Computed values

We ran DD-r2SCANH with spin-orbit coupling on ZrMgN2 (I41/amd) and found that its DD-r²SCANH direct–fundamental gap difference Eg,dir − Eg is 0.00 eV.
When Zn2MgO3 (Cmc21) is calculated with DD-r2SCANH with spin-orbit coupling, the DD-r²SCANH direct–fundamental gap difference Eg,dir − Eg is 0.00 eV.
When GaMg2CuSe4 (I-42m) is calculated with DD-r2SCANH with spin-orbit coupling, the DD-r²SCANH direct–fundamental gap difference Eg,dir − Eg is 0.00 eV.
We ran DD-r2SCANH with spin-orbit coupling on wolframite-type ScNbO4 (P2/c) and found that its DD-r²SCANH direct–fundamental gap difference Eg,dir − Eg is 0.05 eV.
When InZn2AgS4 (I-42m) is calculated with DD-r2SCANH with spin-orbit coupling, the DD-r²SCANH direct–fundamental gap difference Eg,dir − Eg is 0.00 eV.
When Zn3MgTe4 (P-43m) is calculated with DD-r2SCANH with spin-orbit coupling, the DD-r²SCANH direct–fundamental gap difference Eg,dir − Eg is 0.00 eV.
We ran DD-r2SCANH with spin-orbit coupling on Ag2KCsTe2 (P-3m1) and found that its DD-r²SCANH direct–fundamental gap difference Eg,dir − Eg is 0.00 eV.
We ran DD-r2SCANH with spin-orbit coupling on BaCa2Si3O9 (P-1) and found that its DD-r²SCANH direct–fundamental gap difference Eg,dir − Eg is 0.00 eV.
We ran DD-r2SCANH with spin-orbit coupling on HgTeO3 (mercuric tellurite) (P-1) and found that its DD-r²SCANH direct–fundamental gap difference Eg,dir − Eg is 0.27 eV.
We ran DD-r2SCANH with spin-orbit coupling on Ga2GeSe (I-42d) and found that its DD-r²SCANH direct–fundamental gap difference Eg,dir − Eg is 0.00 eV.
We ran DD-r2SCANH on CaScO(BO3) (Pnma) and found that its DD-r²SCANH direct–fundamental gap difference Eg,dir − Eg is 0.00 eV.
We ran DD-r2SCANH with spin-orbit coupling on Al2Sr3As4 (C2/c) and found that its DD-r²SCANH direct–fundamental gap difference Eg,dir − Eg is 0.00 eV.